First-principles data

formula & symmetry & case & theory & remark & result \\
\hline
VTiSi4(010) surface & Amm2, #38 & 6.9 Å thick & PBEsol & - & ⟨dNN⟩ 2.446 Å; vertical distance between the film's topmost and bottommost nuclei 5.581 Å; minimum nearest-neighbour distance 2.384 Å \\
Al4GaP4As(010) surface & Cm, #8 & 3.9 Å thick & LDA & - & VBM depth below vacuum 6.0 eV \\
ordered Cd0.25Zn0.75S(11-20) surface & P3m1, #156 & 9.8 Å thick & PBE+D3(BJ) & - & VBM depth below vacuum 6.0 eV \\
ZnCa4O5(110) surface & I4/m, #87 & 10.6 Å thick & PBE & - & surface energy σ 1.1 J/m² \\
ordered Ga0.2Al0.8P & Imm2, #44 & - & PBE+D3(BJ) & doubtful & electron band mass 0.33 m0 \\
NiCoSi2(110) surface & P4/mmm, #123 & 9.8 Å thick & PBEsol & - & density of states within about 0.2 eV of the Fermi energy 0.570 states/eV per atom \\
RuCuBaAs2(100) surface & I-4m2, #119 & 6.2 Å thick & r2SCAN+rVV10 & - & work function Φ 3.3 eV \\
Ag2Cu2Al & I4mm & - & PBEsol & - & lattice parameter a 2.982 Å; cell parameter along the c axis 15.89 Å \\
AlGa2InO6 & Cm, #8 & neutral oxygen vacancy defect (next to 2 Ga and 1 In), 30-atom simulation cell & r²SCAN & - & calculated maximum bandgap in the neighbourhood of the Fermi energy 2.370 eV; calculated gap between the highest occupied and lowest unoccupied levels 2.370 eV \\
ScCd3 & P63/mmc & (0001) surface, 9.6 Å film & r2SCAN+rVV10 & doubtful: it includes the strain energy of another functional's geometry & surface energy σ 1.1 J/m² \\
ordered AlP0.5As0.5 & R3m, #160 & - & PBEsol & - & enthalpy of formation -0.5 eV per atom \\
ordered WGe0.5Si1.5 & Amm2, #38 & - & MS2 & - & calculated electronic band gap 0.0 eV \\